Within RPBE on rescaled PBEsol geometries, cleavage along a (0001) plane doped with Ta at Co sites in Co in P6$_{3}$/mmc (Ta areal density 4.78 nm⁻², i.e. 1 per 4 in-plane primitive cells, uncharged cell, interlayer spacing 1.98 Å at the cut) (remark: not checked against measurements) is found to have a W$_{sep}$(with Ta) − W$_{sep}$(pure) per Ta atom for rigid cleavage of 0.16 eV, a maximum traction under rigid separation (estimated at the PBEsol peak-traction opening) of 29.0 GPa and a relative change in cohesive strength vs. the pure crystal (estimated at the separation where the PBEsol traction peaks) of 0.4 %.